[B3LYP-D4/C-PCM] first transition state in the aqueous oxidation of the Ge-H bond of Ge(OH)3-H by peracetic acid, 3 further explicit waters, etchant at 1 mol/L, multistep oxidation; at this point: Ge-O forms and 2 H transfers: Ge-H distance (bond to the leaving group) = 1.529 Å, magnitude of the imaginary frequency = 476 cm-1, Ge-O distance (forming bond) = 2.204 Å, angle between the forming bond and the bond to the leaving group = 76 degrees
[TASK] L12 ScGa3 (remark: not checked against measurements): Fermi surface area summed over both spins = 32.4 Å⁻², mean Fermi velocity = 10.1 ×10⁵ m/s, density of states at the Fermi level = 0.395 states/(eV atom)
[DD-PBE0 on HSE06 geometries] alpha-quartz silicon dioxide, boron atom occupying a silicon lattice site, charge +1, spin 1, about C2 symmetry, nucleus: O with 2 Si at 1.60 to 1.62 Å, 3.49 Å from the atom with the most spin, mean of 2 alike (remark: a lower, rearranged state exists; HSE06, which gave the structure, may spread the hole too far): isotropic ¹⁷O hyperfine coupling a = -1.94 MHz, axial ¹⁷O hyperfine coupling b (A∥ = a + 2b) = -1.23 MHz, quadrupole coupling eQVzz/h of ¹⁷O = -5.57 MHz, net spin on the atom (in its Voronoi cell) = 0.011 electrons
[vdW-DF2] atomic N adsorbed on Ru(0001), with a quarter layer of O in hcp hollows (2×2), coverage 0.99 per nm²: shortest bond from adsorbate N to surface Ru = 1.91 Å
[DFT (r2SCAN)] a-InGaZnO4 at a low density of 5.24 g/cm³, O atom (bonded to 1 In, 1 Ga and 1 Zn at 1.85 to 2.16 Å), defect-free, quenched sample 7 (remark: such values missed their lab check; a learned potential made the glass): quadrupole coupling C_Q of ¹⁷O = 5.13 MHz, field-gradient asymmetry η = 0.57
[rev-vdW-DF2//r2SCAN+rVV10] dimer-reconstructed Si(100)-(2×1) surface, each dimer atom capped by one H, after uptake of 5.1 HF nm⁻², removal of one surface atom as SiF2(g), 1.18 nm² cell (remark: not checked against measurements; a rebuilt layer, which a real surface needn't reach; an upper bound): removal energy (at the easiest site found, with any ligands taken from the surface) = 1.86 eV
[transition-state theory on r2SCAN+rVV10] Hf2Si2O5N2 glass, reaction Si-O + H2O → Si-OH + H-O of one molecule with one Si-O bond, at one 1.62 Å bond picked for a low transition state and for a low product, with the attacked Si bonded to 3 O and 1 N, and the leaving O to 2 Si at an angle of 132° to the bond (remark: not checked against measurements; a learned potential made the glass; other bonds change too; may be several orders of magnitude too high; the search is unsure in glasses with a metal; includes the molecule's move from another atom, where it may react more easily; rough, as the saddle's unstable mode wasn't resolved; no tunnelling or back reaction): log10 of the rate constant in s⁻¹ (once the molecule is beside the bond, 25 °C) = -15.4
[r2SCAN+rVV10] SiH3Me adsorbed on bare Cu(111), coverage 1.14 per nm², intact: deformation energy of the surface = 0.06 eV, deformation energy of the adsorbate = 1.44 eV, interaction energy of the deformed adsorbate and surface = -2.18 eV, nonlocal dispersion term of the adsorption energy = -0.33 eV